Calculated properties

Calculations on thermal ALD of CuAl2 on Al-terminated θ-CuAl2(001) from Cu(dmap)2, then AlI3, then H2 (doses: 10 Pa for 2 s then 100 Pa for 10 s then 100 Pa for 10 s, with 5 s purges, dmap: 1-dimethylamino-2-propoxide) with a mean-field microkinetic model on r²SCAN+rVV10//rev-vdW-DF2 (worse than guessing on published processes) (remark: this model missed its lab check; the precursor already loosens a ligand as it lands; the model has no sink for the precursor's carbon, so any that stays limits growth; saturation is unsure, as dense layers rebuild the surface; no growth of CuAl2, with solid Al2O3 favoured; that may be false, as this functional puts deposition too far uphill) yield a net Al growth per cycle (100 °C) of 0.00 atoms/nm², a net Cu growth per cycle (100 °C) of 0.00 atoms/nm², a net Al growth per cycle (300 °C) of 0.00 atoms/nm², a net Cu growth per cycle (300 °C) of 0.00 atoms/nm², a net Al growth per cycle (400 °C) of 0.0053 atoms/nm² and a net Cu growth per cycle (400 °C) of 0.069 atoms/nm².
With a mean-field microkinetic model on optB88-vdW//rev-vdW-DF2 (worse than guessing on published processes), we obtain for IrAl growth by thermal ALD on mixed Al/Ir-terminated IrAl(110) with the pulse sequence Ir(acac)(CO)2–Al(CH3)3–H2 (doses: 10 Pa for 2 s then 100 Pa for 10 s then 100 Pa for 10 s, with 5 s purges, acac: acetylacetonate) (remark: this model missed its lab check; growth from the precursor alone may be false; the model has no sink for the precursor's carbon, so any that stays limits growth; no growth of IrAl, with solid Al2O3 favoured; that may be false, as this functional puts deposition too far uphill; not yet steady) a net Al growth per cycle (100 °C) of 0.00 atoms/nm², a net Ir growth per cycle (100 °C) of 0.021 atoms/nm², a net Al growth per cycle (200 °C) of 0.031 atoms/nm² and a net Ir growth per cycle (200 °C) of 0.12 atoms/nm².